Compound  Symmetry  System  Method  Result
tetragonal TiCo2Al5  I4/mmm  -  r²SCAN  near-Fermi-level density of states (DOS, window half-width ≈ 0.4 eV) 0.429 states/eV per atom
orthorhombic Ta2VRu5  Pbam  neutral Ta-on-vanadium antisite (Ta_V), 32-atom host supercell  GGA-PBEsol  near-Fermi-level density of states (DOS, window half-width ≈ 0.4 eV) 0.561 states/eV per atom
CoPd7  Fm-3m  -  OFR2  near-Fermi-level density of states (DOS, window half-width ≈ 0.4 eV) 1.460 states/eV per atom; near-EF spin polarization -45.33 %; largest atomic spin magnetic moment 2.222 Bohr magnetons
trigonal Hf2Ta2CN3  P-3m1  substitutional Mo on the Ta site (Mo_Ta), substituted fraction x = 1/8  optPBE-vdW  near-Fermi-level density of states (DOS, window half-width ≈ 0.4 eV) 0.316 states/eV per atom